crystal, space group, case, functional, energy measured from that of the Cm ordering with an unlike-pair fraction of 44% [meV atom⁻¹]
B2SbAs, Cm, Cm order with 56% unlike pairs, DFT-PBEsol, -10.12